Simulation summary

reaction Ru(C2H5)Cp(CO)2* → Ru(cyclo[CCHCHCHCH])(C2H5)(CO)2* + H* on Ru(10-11)
functional: optB88-vdW//rev-vdW-DF2
remark: the same calculation in rev-vdW-DF2 missed its lab check
intrinsic activation energy of the surface step, from the adsorbed reactant: 0.38 eV
Ea,app (from the gas-phase reactant): -2.79 eV

MoCl4(ads) → MoCl3(ads) + Cl(ads) on Mo(110) at a NH precoverage of 7.1 nm⁻², surface cell area 1.12 nm²
functional: RPBE//rev-vdW-DF2
remark: the layer rearranges into a higher form than its reference, and a lower one may exist; it may split as it lands; the layer has a lower arrangement that the search missed; the barrier may be far too high, as the path may not begin at the reactant's lowest pose; the search may have missed a lower arrangement of the layer
intrinsic activation energy of the surface step, from the adsorbed reactant: 0.61 eV